Crystal	Space group	Functional	Result
CaMg2AsP	P3m1, trigonal	r²SCAN	vib. free energy (50 K) 39 meV per atom; vib. free energy (100 K) 37 meV per atom; vib. free energy (200 K) 23 meV per atom; vib. free energy (298 K) -1 meV per atom; vib. free energy (600 K) -116 meV per atom; vib. free energy (1000 K) -328 meV per atom
MgSnAsP	Cc	r²SCAN and r²SCAN+rVV10	total (electronic + ionic) dielectric constant 11